Calculated properties

r2SCAN predicts that a Cu atom occupying an Al lattice site (6-fold site) in delta-Al3Ni2 (substituted fraction x = 1/18) has a density of states within about 0.4 eV of the Fermi energy of 0.318 states/eV per atom.
r2SCAN+rVV10 gives a Pb atom occupying an In lattice site in In2ScZr9 [P4/mmm, tetragonal] (substituted fraction x = 1/4) a substitution energy E_sub of 0.22 eV.
PBEsol+DMFT gives D019 Fe3Ga a largest long-lived d-shell local moment in the paramagnetic state of 1.664 μB and a largest instantaneous d-shell moment m_inst of 2.286 μB.
r2SCAN predicts that LaMgNO [Pmc21, orthorhombic] has a V/N of 16.3 Å3/atom.
PBEsol gives a (001)-cut slab of dysprosium monoselenide (approx. thickness 12 Å, Y instead of the outermost Dy) an average nearest-neighbor distance of 2.798 angstrom, a vertical height h between the lowest and highest atoms of 8.949 angstrom and a nearest-neighbour separation between a substitutional atom and the host film of 2.719 angstrom.
r2SCAN predicts that the (100) facet of Ca2S4Sn [Pbam, orthorhombic] (17.6 Å thick film) has an ionisation energy of 5.60 eV.
HSE06 gives the (101) surface of Hf4NiSn [P4/mcc] (8.4 Å film) a density of states within about 0.2 eV of the Fermi energy of 0.754 states/eV per atom.
PBEsol predicts that AlNi5 [Pmmn, orthorhombic] has a bulk modulus B_0 of 213 GPa.
LDA predicts that the (100) facet of BiTiZn [I4/mmm, tetragonal] (12.5 Å thick film) has a density of states within about 0.2 eV of the Fermi energy of 0.838 states/eV per atom.
r2SCAN gives Bi substituting for Te in HfSTe [P-3m1] (1 in 8) (remark: doubtful: it includes the strain energy of another functional's geometry) a substitution energy E_sub of 1.70 eV.
r2SCAN predicts that the neutral Cl self-interstitial in Cl2CsCu2I [P21/m, monoclinic] (24 atoms/cell) has a maximum host-atom displacement Δr_max of 1.291 angstrom.
optB88-vdW predicts that a neutral S-on-Se antisite (site 1 of 3) in In4Se3S [Imm2] (32-atom cell, from the pure elements) (remark: doubtful: it includes the strain energy of another functional's geometry) has an energy of formation of -0.38 eV.